DFT results

ordered Pd₂Si₀.₅Ge₀.₅ (space group Imma, no. 74) | DFT-PBEsol | formation energy per atom: -0.6 eV per atom
CdIn₂O₄ (space group P4̄2m, no. 111) | DFT-PBEsol | formation energy per atom: -1.2 eV per atom
CoNi₃Si₈ (space group Cmmm, no. 65) | DFT-PBEsol | formation energy per atom: -0.5 eV per atom
Li₃CuCl₄ (space group I4̄2m, no. 121) | PET-OMat-S (machine-learned potential) | formation energy per atom: -1.6 eV per atom